Computed values

HSE06 run on In3Ni2 (P-3m1, No. 164), +1.6% [11-20] uniaxial strain finished: density of states within about 0.2 eV of the Fermi level = 0.276 states/eV per atom, energy relative to the unstrained cell = 1.818 meV/atom, uniaxial stress, positive in tension = 2.058 GPa